## NaBa₂PuO₆ [Fm-3m, no. 225]
r2SCAN shifted to the HSE06 gap results
direct absorption edge (α = 10 μm⁻¹): 3.61 eV
coefficient of direct absorption for 589 nm light: 0.00 per μm
theoretical maximum power conversion efficiency of a 0.5 μm thick solar cell from direct absorption: 1.2 %